r2SCAN meta-GGA predicts that triclinic barium dimolybdate (BaMo2O7) in P-1, no. 2 has a mass density of 4.74 g/cm3, a decomposition energy (negative if stable) of 35 meV/atom and an atomization energy per atom of 5.77 eV per atom.